Mn substituting for Al at the Σ9 (221)[1-10] symmetric tilt grain boundary in CsCl-type RuAl, solute coverage of one atom per 0.80 nm² / DFT-r2SCAN (remark: not checked against measurements) / segregation energy from a substitutional site in bulk RuAl (negative if bound) (most stable site) -0.03 eV